Simulation summary

PBEsol ΔSCF on r2SCAN+rVV10 geometries gives a surface Hf atom (bonded to 6 O, and to N of the adsorbate; 1.5 Å below the adsorbate-free surface's top heavy atom; one of 2 alike) beside intact adsorbed W(NtBu)2(NMe2)2 on hydroxylated (-111) face of monoclinic-phase HfO₂ bearing 2.3 terminal and 2.3 bridging OH groups per square nanometer (adsorbed at a surface density of 0.57 × 10¹⁴ per cm²) (remark: its lab check passed, but had no case like this; its calibration, in a metal, may not carry over; at best metastable, as a reacted form is lower; less sure for a transition metal in a compound) a Hf 4f7/2 core ionization energy (relative to the vacuum level of the surface with no adsorbate, calibrated using one experimental peak) of 20.91 eV.